DFT results

* Hf1 N2 Zr1 [P3m1]: PBEsol density 10.69 g/cm^3, mean nearest-neighbor separation 2.256 Å, lattice constant a 3.142 Å, c 21.66 Å